Calculated properties

r²SCAN run on 2H-Si0.5Ge0.5(11-20), 9.9 Å thick hydrogen-passivated film finished: distance between the film's outermost nuclei other than H = 7.752 Å, shortest distance between two atoms other than H = 2.382 Å